First-principles data

compound & symmetry & case & functional & Einstein wavenumber ν̃_E in the stiffest direction with the remaining atoms held fixed [cm^-1] & second-highest vibrational wavenumber from the single-atom partial Hessian (all other atoms frozen) [cm^-1] & ν̃_E (softest axis, all other atoms fixed) [cm^-1] \\
\hline
wurtzite AlN & P63mc & O on N's site next to O on N's site, charge 0, C1 symmetry, atom: the defect's O with the longer distance to its nearest Al, with 3 Al as neighbours & r2SCAN & 607 & 544 & 365 \\